We ran transition-state theory on r2SCAN+rVV10 on HfCl4 adsorbed on a full inhibitor layer of p-toluidine (bound by toluidine → C7H8N* + ½ H2; 1.9 per nm²) on pristine Ru(0001) (1.57 nm² supercell) (remark: not checked against measurements; with estimated vibrations) and found that its Arrhenius activation energy of molecular desorption (250 °C) is 1.07 eV, its log10 of the prefactor of molecular desorption in s⁻¹ (250 °C) is 17.6, its log10 of the rate constant of molecular desorption in s⁻¹ (150 °C) is 4.8, its log10 of the rate constant of molecular desorption in s⁻¹ (250 °C) is 7.3 and its log10 of the rate constant of molecular desorption in s⁻¹ (350 °C) is 8.9.